Simulation summary

## Y5CS5 in C2/m
r2SCAN results
width of hyperbolic range: 0.01 eV
mean interband ε2 from 800 to 2500 nm: 1.3

## Sc3Pt5 in Cmmm
r2SCAN results
width of hyperbolic range: 0.00 eV
mean interband ε2 from 800 to 2500 nm: 39

## TbZn2 in Imma
r2SCAN results
width of hyperbolic range: 0.00 eV
mean interband ε2 from 800 to 2500 nm: 38

## Zn8GaAl2 in C2/m
r2SCAN results
width of hyperbolic range: 0.00 eV
mean interband ε2 from 800 to 2500 nm: 35

## YScCu2 in P4/mmm
r2SCAN results
width of hyperbolic range: 0.00 eV
mean interband ε2 from 800 to 2500 nm: 29

## Sr3PtIn in C2/m
r2SCAN results
width of hyperbolic range: 0.00 eV
mean interband ε2 from 800 to 2500 nm: 28

## Sc4Mg3Hf in P4/mmm
r2SCAN results
width of hyperbolic range: 0.00 eV
mean interband ε2 from 800 to 2500 nm: 36

## Co2NiCuN in P4/mmm
r2SCAN results
width of hyperbolic range: 0.00 eV
mean interband ε2 from 800 to 2500 nm: 25

## Sr2PtAl in R3m
r2SCAN+rVV10 results
width of hyperbolic range: 0.00 eV
mean interband ε2 from 800 to 2500 nm: 19

## Sc3Ag2Ga in P4/mmm
r2SCAN results
width of hyperbolic range: 0.00 eV
mean interband ε2 from 800 to 2500 nm: 29

## Ca2PdSn8 in P4/mmm
r2SCAN results
width of hyperbolic range: 0.00 eV
mean interband ε2 from 800 to 2500 nm: 88

## Sr2Pt4Al3Sn in P-4m2
r2SCAN results
width of hyperbolic range: 0.00 eV
mean interband ε2 from 800 to 2500 nm: 37

## Na2HfReO6 in I4/m
r2SCAN results
width of hyperbolic range: 0.00 eV
mean interband ε2 from 800 to 2500 nm: 0.30

## SrCu3In3 in Pmmn
r2SCAN results
width of hyperbolic range: 0.00 eV
mean interband ε2 from 800 to 2500 nm: 56

## CoNiPd4 in Cmmm
r2SCAN results
width of hyperbolic range: 0.00 eV
mean interband ε2 from 800 to 2500 nm: 44

## Pt2AuIn in I4/mmm
r2SCAN results
width of hyperbolic range: 0.00 eV
mean interband ε2 from 800 to 2500 nm: 21

## Sc2NiIn2Sn4 in Cmmm
r2SCAN results
width of hyperbolic range: 0.00 eV
mean interband ε2 from 800 to 2500 nm: 42

## Ca2Ni4GaP3 in P-4m2
r2SCAN results
width of hyperbolic range: 0.00 eV
mean interband ε2 from 800 to 2500 nm: 25

## Pd3Cu2Si in Cmmm
r2SCAN results
width of hyperbolic range: 0.00 eV
mean interband ε2 from 800 to 2500 nm: 25

## Ag3Zn4Al4 in P-1
r2SCAN results
width of hyperbolic range: 0.00 eV
mean interband ε2 from 800 to 2500 nm: 61

## Mg6RuZn12 in R-3
r2SCAN results
width of hyperbolic range: 0.00 eV
mean interband ε2 from 800 to 2500 nm: 66

## Al3C in R-3m
r2SCAN results
width of hyperbolic range: 0.00 eV
mean interband ε2 from 800 to 2500 nm: 21

## Mg5In6 in P-1
r2SCAN results
width of hyperbolic range: 0.00 eV
mean interband ε2 from 800 to 2500 nm: 31

## TiPd6Au5 in Cmmm
r2SCAN results
width of hyperbolic range: 0.00 eV
mean interband ε2 from 800 to 2500 nm: 45